compound & theory & remark & Al_Ni defect formation energy (μ_Al from solid Al, μ_Ni from ferromagnetic bulk Ni) [eV] \\
\hline
Al in place of one Ni atom 1.4 Å below the Al-terminated NiAl(100) surface & r²SCAN+rVV10 on rescaled rev-vdW-DF2 geometries & the same calculation in rev-vdW-DF2 missed its lab check on pure metals; the clean slab may be magnetic & 1.76 \\